DFT results

crystal & space group & case & functional & mean distance to the nearest neighbour [Å] & shortest distance from Ti to its first shell of neighbours [Å] & longest distance from Ti to its first shell of neighbours [Å] \\
\hline
MoTiSe$_4$ & P$\bar{6}$m2, hexagonal & shear strain of +0.75% between the [0001] and [11$\bar{2}$0] directions & PBE+D3(BJ) & 2.539 & 2.535 & 2.540 \\